Simulation summary

| Formula | Case | Method | Remark | ΔE_uptake of the ligand [eV] |
|---|---|---|---|---|
| α-AlF3(01-12) at the pentacoordinated surface site | reaction Al* + F* + Al(CH3)3(g) → Al(CH3)* + AlF(CH3)2(g) at a top Al atom (originally bonded to 5 F), 1.92 nm^2 surface supercell | ωB97M-V//r²SCAN+rVV10 | not checked against measurements; a state may be metastable | 0.68 |